Computed values

Task: estimate the r²SCAN with HSE06's shift result for a-Ge₂₅As₄₀Se₃₅ (remark: a learned potential made the glass).
Answer: index of refraction (n) for 1550 nm light 3.376

Task: estimate the r²SCAN+rVV10 result for a-In₂₀Sb₄₈Se₃₂ (remark: a learned potential made the glass).
Answer: mass per unit volume 5.908 g/cm3, Young's modulus (Y) 32.529 GPa, ⟨CN⟩ 3.280, mean bond length 2.803 Å and ΔE_form -0.174 eV/atom

Q: What does r²SCAN+rVV10 give for a-Ge₉Sb₁₅Te₅₆S₂₀ (remark: a learned potential made the glass)?
A: The static dielectric constant ε0 is 28.1.

Task: estimate the r²SCAN+rVV10 result for amorphous 34.6Al₂O₃·46.2SiO₂·19.2Y₂O₃ (remark: a learned potential made the glass).
Answer: volumetric mass density 3.47 g/cm3